At the r2SCAN+rVV10 level, the 180° wall between polar domains on the (11-20) plane of wurtzite CuI (armchair polarity-inversion boundary at +3% biaxial strain across the c axis) shows a mean bond distance around Cu atoms in the domain interior of 2.623 angstrom, a Cu mean bond length (domain wall) of 2.643 angstrom and a mean bond length l_av of Cu at the top of the barrier to domain-wall motion of 2.624 angstrom.
According to r2SCAN+rVV10, the 180° wall between polar domains on the (31-40) plane of wurtzite CuBr (kinked IDB*, kink spacing 3½ cells, migrating by kink motion) has a mean bond distance around Cu atoms in the domain interior of 2.432 angstrom, a Cu mean bond length (domain wall) of 2.458 angstrom and a mean bond length l_av of Cu at the top of the barrier to domain-wall motion of 2.466 angstrom.